ZnAlPS (space group R3m), (11-20) slab, slab thickness = 17.2 Å / DFT (PBEsol) / E_vac − E_CBM: 4.1 eV
Ba2CuP2O8 (space group C2/m), (001) slab, slab thickness = 13.2 Å / r2SCAN meta-GGA (remark: not the ground state) / E_vac − E_CBM: 4.0 eV
AcHO2 (space group P2_1/m), (100) slab, slab thickness = 13.0 Å / DFT (PBEsol) / E_vac − E_CBM: 1.5 eV
CaPS3, neutral missing phosphorus atom (VP) in a sheet, 40-atom supercell / r2SCAN meta-GGA (remark: doubtful) / E_vac − E_CBM: 3.9 eV
Cs2NaVO4 (space group P2_1/m), (010) slab, slab thickness = 12.3 Å / DFT (PBEsol) / E_vac − E_CBM: 1.5 eV
Mg2Ga2S2Se3 (space group P-3m1), sheet, 1 layer / DFT-LDA / E_vac − E_CBM: 4.3 eV
BiIn3Sb2Te9 (space group Cm), sheet, thickness 1 layer / rev-vdW-DF2 (remark: doubtful) / E_vac − E_CBM: 4.9 eV
RbKZn2P2 (space group P-3m1), (11-20) slab, slab thickness = 8.1 Å / HSE12 / E_vac − E_CBM: 1.9 eV
Ba2GeO4 (dibarium germanate) (space group I4/mmm), (001) slab, slab thickness = 19.4 Å / HSE06 hybrid DFT / E_vac − E_CBM: 0.6 eV
Rb3LuF6 (space group C2/m), (010) slab, slab thickness = 9.9 Å / rev-vdW-DF2 / E_vac − E_CBM: 2.4 eV
Rb2MnI6 (space group Fm-3m), (111) surface, 6.4 Å film / DFT (PBEsol) / E_vac − E_CBM: 5.1 eV
RuPS (space group P2_1/c), (100) slab, slab thickness = 10.7 Å / DFT (PBEsol) / E_vac − E_CBM: 4.8 eV
Cs2AgNbS4 (space group Fddd), (010) surface, 17.6 Å film / DFT-LDA / E_vac − E_CBM: 3.1 eV
GdSI (space group Pmmn), sheet, 2-layer / rVV10+SOC / E_vac − E_CBM: 5.2 eV
Ba5Sb4 (space group Cmce), (001) surface, 9.0 Å film / DFT-LDA / E_vac − E_CBM: 1.1 eV
Ir2S3 (diiridium trisulfide) (space group Pbcn), (010) slab, slab thickness = 12.0 Å / DFT (PBEsol) / E_vac − E_CBM: 5.3 eV
Ga5PAs3Sb (space group Imm2), (010) slab, slab thickness = 6.1 Å / r²SCAN+D3(BJ) / E_vac − E_CBM: 4.8 eV
Cd6SSe4Te (space group C2), (100) slab, slab thickness = 6.5 Å / r2SCAN meta-GGA / E_vac − E_CBM: 3.9 eV
cubic magnesium dioxide, (110) slab, slab thickness = 6.8 Å / HSE06 hybrid DFT / E_vac − E_CBM: 2.0 eV
BaV2CoO8 (space group P-3), (10-10) slab, slab thickness = 4.5 Å / DFT-LDA / E_vac − E_CBM: 7.0 eV
BaLaCuS3 (space group P21/m), (010) surface, 4.1 Å film / r2SCAN meta-GGA / E_vac − E_CBM: 2.2 eV
BeHg3S4 (space group I-42m), (100) slab, slab thickness = 8.4 Å / HSE06 hybrid DFT / E_vac − E_CBM: 5.1 eV
Ta2WMoO11 (space group R3m), sheet, thickness 1 layer / HLE17 (remark: doubtful) / E_vac − E_CBM: 7.9 eV
NaC (space group Immm), (010) surface, 16.2 Å film / HSE12 / E_vac − E_CBM: 1.5 eV
BaMgS2 (space group Pnma), (100) slab, slab thickness = 14.3 Å / HSE06 hybrid DFT / E_vac − E_CBM: 3.5 eV
WAlO4 (space group C2/m), (110) slab, slab thickness = 4.8 Å / DFT (PBEsol) / E_vac − E_CBM: 4.0 eV
SrO2 (strontium dioxide) (space group C2/c), (010) slab, slab thickness = 5.7 Å / mBEEF / E_vac − E_CBM: 1.4 eV
Ba3Se2Po (space group P-3m1), (10-10) surface, 12.3 Å film / r2SCAN meta-GGA / E_vac − E_CBM: 2.5 eV
CsCaSbCl6 (space group P312), (11-20) slab, slab thickness = 3.5 Å / HSE06 hybrid DFT / E_vac − E_CBM: 3.8 eV
Ga2AlNP2 (space group I-4m2), (100) slab, slab thickness = 7.3 Å / HSE06 hybrid DFT / E_vac − E_CBM: 4.1 eV
wolframite indium orthotantalate (space group P2/c), (001) slab, slab thickness = 10.3 Å / TPSS / E_vac − E_CBM: 3.8 eV
Cs2Tl3Cl5 (space group C2/m), (010) slab, slab thickness = 9.1 Å / HSE06 hybrid DFT / E_vac − E_CBM: 1.1 eV